[r2SCAN meta-GGA] VSiP [#12]: interband ε_2 at 3 eV = 31, interband ε_2 at 5 eV = 20
[r2SCAN meta-GGA] Pd15Mg2Ca2 [#166]: interband ε_2 at 3 eV = 11, interband ε_2 at 5 eV = 4.6